Calculated properties

[r²SCANh] B16BiAs8P7 (No. 82): calculated band gap with spin-orbit coupling = 1.39 eV, density = 4.77 g/cm³, energy above competing phases = 111 meV/atom
[r2SCAN] η-carbide Mo4Ni2C: net moment = 0.00 μB per atom
[r2SCAN] BaAgSF (No. 129): density = 5.83 g/cm³, energy above competing phases = -31 meV/atom, cohesive energy = 4.46 eV/atom
[r²SCAN+rVV10] InSiTe3 (No. 162), neutral missing In atom: change of the net moment by a vacancy = 0.00 μB
[r2SCAN] Sc2ZnN (No. 63), (130)-oriented surface: surface energy = 1.47 J/m²
[HSE06] Ca2ZnSeS2 (No. 36): calculated least direct gap = 3.23 eV, calculated band gap with spin-orbit coupling = 3.22 eV, density = 3.03 g/cm³, energy above competing phases = 177 meV/atom
[r²SCAN+rVV10] Cu2CdSiSeS3 (Cm): volume = 19.6 Å³ per atom
[r2SCAN] Y2CoGa8 (No. 123): net moment = 0.00 μB per atom
[HSE06] Li2Ni3AlO6 (No. 5): calculated least direct gap = 2.17 eV
[r²SCAN+rVV10] Pr3GaO6 (No. 36), (110)-oriented surface: surface energy = 1.21 J/m²
[r2SCAN] Mg3WO6 (R-3): density = 5.40 g/cm³, energy above competing phases = 33 meV/atom, cohesive energy = 5.76 eV/atom
[r²SCAN+rVV10] Ba2Ni2Ir (No. 166): energy of the cheapest swap of two unlike atoms = 0.29 eV